LDA + Kubo-Greenwood on PBEsol geometries gives randomly placed Br atoms on Mo sites in Mo in Im-3m (3.0 per 100 lattice sites, atoms at rest, averaged over directions) a ρ0 of 27.2 μΩ-cm and a specific residual resistivity of the defects ρ0/c of 9.1 μΩ cm per % of sites.

PBEsol + Kubo-Greenwood gives randomly placed interstitial O atoms in Mo3Al in Pm-3n (12.0 per 100 lattice sites, atoms at rest, averaged over directions) (remark: not checked against measurements) a ρ0 of 135 μΩ-cm and a specific residual resistivity of the defects ρ0/c of 11 μΩ cm per % of sites.

LDA + Kubo-Greenwood on PBEsol geometries gives randomly located fluorine interstitial defects (F_i) in Al3Zr in I4/mmm (D023 phase, concentration of 5.8 per 100 lattice sites, no thermal vibrations, isotropic average) (remark: not checked against measurements) a ρ0 of 93.5 μΩ-cm and a specific residual resistivity of the defects ρ0/c of 16 μΩ cm per % of sites.

PBEsol + Kubo-Greenwood gives the amorphous phase of Ru50W50 (prepared by melt quenching, static atoms) (remark: the same calculation in r2SCAN missed its lab check on glasses; a learned potential made the glass) a zero-temperature resistivity of 115 μΩ-cm.

r²SCAN + Kubo-Greenwood on PBEsol geometries predicts that atomic site-swapping disorder in TiSi in Pnma (order parameter η = 0.50 (η = 1 ordered, η = 0 random), parallel initial spins, ions fixed, isotropic average, Mott two-current model (channel conductivities added)) (remark: not checked against measurements; spin mixing could raise it; the lattice partly rebuilt itself on relaxing; a cell changed shape, which a film might not allow; this functional tends to overestimate metals' moments; relaxed without spin) has a ρ0 of 194 μΩ-cm.

LDA + Kubo-Greenwood on PBEsol geometries predicts that the amorphous phase of Co50Mo50 (melt-quenched, ferromagnetic initial moments, static lattice, two-current model) (remark: the same calculation in PBEsol missed its lab check on glasses; spin mixing could raise it; a learned potential made the glass) has a zero-temperature resistivity of 106 μΩ-cm.

PBEsol + Kubo-Greenwood gives a random distribution of W on the Al sublattice of NiAl in Pm-3m (24% of Al sites, equivalent to 11.8 per 100 total lattice sites, no thermal vibrations, isotropic average) a ρ0 of 127 μΩ-cm and a specific residual resistivity of the defects ρ0/c of 11 μΩ cm per % of sites.

PBEsol + Kubo-Greenwood predicts that randomly located boron interstitial defects (B_i) in Co in P63/mmc (6.2 per 100 host sites, ferromagnetic initial configuration, static lattice, directionally averaged, two-current model) (remark: not checked against measurements; spin mixing could raise it; functionals differ widely on it; many defects may have changed form on relaxing; not fully relaxed) has a ρ0 of 25.2 μΩ-cm and a specific residual resistivity of the defects ρ0/c of 4.0 μΩ cm per % of sites.